First-principles data

L12 NbRu3 in Pm-3m, (311) surface, 7.0 Å film
functional: SOGGA
remark: doubtful: it includes the strain energy of another functional's geometry
surface formation energy: 3.29 J/m²

Hf2Zr5C7 in R-3m, neutral v_Zr defect (site 3 of 3), 42-atom cell
functional: r2SCAN+SOC
D(E) averaged from about 0.4 eV below to about 0.4 eV above EF: 0.261 states/eV per atom

AgIn2PSe2 in I-4m2, (1 0 0) facet, 8.4 Å film
functional: LDA
electron work function: 4.90 eV

SrRu2O6 in P-31m, Re substituting for Ru, 1 in 6
functional: PBEsol
net μ_spin per cell: 0.996 Bohr magnetons
largest atomic spin magnetic moment: 0.868 Bohr magnetons

Nb4Pt in C2/m
functional: r2SCAN
ΔEf: -0.27 eV atom⁻¹

Ti2CrAg in P4/mmm, (110) surface, 8.5 Å film
functional: LDA
D(E) averaged from about 0.2 eV below to about 0.2 eV above EF: 1.055 states/eV per atom

SrSn2Se3 in Pmc2_1, (0 1 0) facet, 11.0 Å film
functional: r2SCAN
valence band maximum below the vacuum level: 4.99 eV

Ga2GeO5 in Pnnm, Re substituting for Ga (6-fold site), 1 in 8
functional: PBEsol
remark: doubtful: the moment doesn't fit the electron count, so bands are partly filled on this k-mesh
net μ_spin per cell: 2.389 Bohr magnetons
largest atomic spin magnetic moment: 1.304 Bohr magnetons